{"formula": "bixbyite In₂O₃", "case": "tin-for-indium substitution neighboring the indium vacancy (Sn_In–V_In), charge state -2, on the In site with 6 O neighbors at 2.18 Å and the In site with 6 O neighbors at 2.13–2.23 Å", "xc": "r²SCAN", "remark": "such values missed their lab check", "initial-state chemical shift of the oxygen 1s binding energy for one atom 3.6 Å from the centre of the defect, referenced to the perfect lattice [eV]": -0.25, "mean initial-state O 1s binding energy shift of 2 atoms at 3.9 Å from the defect centre, relative to the pristine crystal [eV]": -1.60}
{"formula": "HfZrO₄", "sg": "Pc", "case": "tungsten-for-hafnium substitution neighboring an oxygen interstitial (W_Hf–Oᵢ), polar orthorhombic phase, alternating Hf/Zr (001) layers, charge state 0, O site coordinated by 2 Hf (2.04–2.13 Å) and 1 Zr (2.17 Å)", "xc": "r²SCAN", "remark": "such values missed their lab check", "initial-state O 1s BE shift vs. pristine bulk (one atom at 1.2 Å from the defect center, lower-valued of 2 distinct environments there) [eV]": 0.25, "O 1s BE shift vs. defect-free bulk in the initial-state approximation (single atom 1.2 Å from the defect centre, higher-valued of 2 environments at this distance) [eV]": 0.35, "initial-state chemical shift of the oxygen 1s binding energy for one atom 2.3 Å from the centre of the defect, referenced to the perfect lattice [eV]": 0.95, "initial-state chemical shift of the oxygen 1s binding energy for one atom 2.6 Å from the centre of the defect, referenced to the perfect lattice [eV]": 0.78, "initial-state chemical shift of the oxygen 1s binding energy for one atom 2.7 Å from the centre of the defect, referenced to the perfect lattice [eV]": 0.48, "initial-state O 1s BE shift vs. pristine bulk (one atom at 3.0 Å from the defect center, lower-valued of 2 distinct environments there) [eV]": 0.10}
{"formula": "α-quartz SiO₂", "case": "carbon-for-silicon substitution neighboring the silicon vacancy (C_Si–V_Si), charge state 0", "xc": "r²SCAN", "remark": "such values missed their lab check", "initial-state O 1s BE shift vs. pristine bulk (one atom at 1.5 Å from the defect center, lower-valued of 2 distinct environments there) [eV]": 2.34, "O 1s BE shift vs. defect-free bulk in the initial-state approximation (single atom 1.5 Å from the defect centre, higher-valued of 2 environments at this distance) [eV]": 3.52, "initial-state chemical shift of the oxygen 1s binding energy for one atom 1.7 Å from the centre of the defect, referenced to the perfect lattice [eV]": 0.10, "initial-state chemical shift of the oxygen 1s binding energy for one atom 1.8 Å from the centre of the defect, referenced to the perfect lattice [eV]": 1.23, "initial-state chemical shift of the oxygen 1s binding energy for one atom 3.2 Å from the centre of the defect, referenced to the perfect lattice [eV]": -0.03, "initial-state chemical shift of the oxygen 1s binding energy for one atom 3.3 Å from the centre of the defect, referenced to the perfect lattice [eV]": 0.24}
{"formula": "monoclinic HfO2", "sg": "P21/c", "case": "interstitial N, charge +3", "xc": "r²SCAN", "remark": "such values missed their lab check", "initial-state chemical shift of the oxygen 1s binding energy for one atom 4.4 Å from the centre of the defect, referenced to the perfect lattice [eV]": 0.98}